Pd3Ge [#140]; r²SCAN; n(Pd 4d) per atom summed over filled states 9.3; occupied Pd 4d band center relative to the Fermi level -2.97 eV; n(Ge 4s) per atom summed over filled states 1.5; occupied Ge 4s band center relative to the Fermi level -9.03 eV; n(Ge 4p) per atom summed over filled states 2.5; occupied Ge 4p band center relative to the Fermi level -4.50 eV
KCuSbBr6 [#5]; r²SCAN+rVV10; splitting between the top valence band and the next same-spin band 0.05 eV
La6TiGe2S14 [P3]; r²SCAN shifted to the HSE06 gap; theoretical absorption onset energy minus bandgap 0.13 eV; photon energy hν at the 10 per micron onset of direct absorption 2.56 eV; direct optical absorption coefficient α at λ = 589 nm 1.0 per μm; maximum theoretical PV efficiency for a 0.5-micrometer-thick absorber (direct absorption only) 26.3 %
SnH2I2 [#12]; r²SCAN+rVV10; energy spacing of the two uppermost valence bands 0.78 eV
Zr5Ru3 [#123]; r²SCAN; absorptive part of the interband relative permittivity at 0.5 eV 68; absorptive part of the interband relative permittivity at 0.75 eV 41; absorptive part of the interband relative permittivity at 1 eV 37; absorptive part of the interband relative permittivity at 1.25 eV 31; absorptive part of the interband relative permittivity at 1.5 eV 30; absorptive part of the interband relative permittivity at 2 eV 25
AgSnSeF [P4/nmm]; r²SCAN; conduction-band effective mass parallel to the ab plane 0.48 m_0; effective electron mass in the c direction 1.4 m_0
Hf2V4Zn3C3 [C2/c]; r²SCAN; density of states at the Fermi energy including spin-orbit interaction 0.44 per eV per atom; cohesive energy including spin-orbit coupling 5.42 eV/atom
Y3PtGa3Si2 [P-62m]; r²SCAN; density of states at the Fermi energy including spin-orbit interaction 0.42 per eV per atom
Na2ZnSiTe4 [#121]; r²SCAN+rVV10; Na-site Vzz 0.34 ×10²¹ V/m²; Na quadrupolar asymmetry parameter ηQ 0.70; absolute value of eQV_zz/h at the sodium nucleus 0.851 MHz; maximum sodium nuclear quadrupole resonance (NQR) frequency 0.459 MHz; Zn-site Vzz -0.86 ×10²¹ V/m²; Zn quadrupolar asymmetry parameter ηQ 0.00
VPd2Pt [#11]; r²SCAN; resistivity × MFP, worst axis 25.5 ×10⁻¹⁶ Ω m²
NaFeS2 [#12]; HSE06; theoretical minimum direct band gap 2.65 eV
Cs3V2Br9 [#194]; r²SCAN+U+rVV10; ⟨V_Bader⟩(Cs) 36.9 Å^3; ⟨V_Bader⟩(V) 10.3 Å^3; ⟨V_Bader⟩(Br) 36.0 Å^3